{"formula": "substrate-free HfO₂ film with a thickness of 5 cation layers, cut parallel to the (111) plane of the polar Pca21 crystal", "case": "polar axis c, 1×2 cell, with 3 × (F⁻ added on the positive face and O replaced by F on the negative face) per 90 Å² cell", "xc": "r2SCAN+rVV10", "remark": "not checked against measurements", "mean cation Bader charge in cation layer 1 (counted from the polarization's positive face) [e]": 2.66, "mean cation Bader charge in cation layer 2 (counted from the polarization's positive face) [e]": 2.66, "mean cation Bader charge in cation layer 3 (counted from the polarization's positive face) [e]": 2.66, "mean cation Bader charge in cation layer 4 (counted from the polarization's positive face) [e]": 2.66, "mean cation Bader charge in cation layer 5 (counted from the polarization's positive face) [e]": 2.65}
{"formula": "gas-phase reaction HfCp(NMe2)3 + HF → HfCpF(NMe2)2 + HNMe2", "xc": "PBE0-D3(BJ)", "remark": "not checked against measurements", "reaction enthalpy at 298 K [kJ/mol]": -112.5, "reaction entropy at 298 K and 1 bar [J/(mol K)]": 32}